Calculations on AlB3P4 (space group #215) with LAK yield an energy of mixing from BP and AlP in the F-43m structure of 276.7 meV/atom.